DFT results

A fluorine–hydrogen defect pair (F_S–H_i) in 2H-MoS2 (P6_3/mmc) (2H phase, experimental lattice parameters, 0 charge state, Cs symmetry) was studied in RPBE, where its d(H–Mo) at the defect equals 1.652 Å and its d(F–H) at the defect equals 1.716 Å.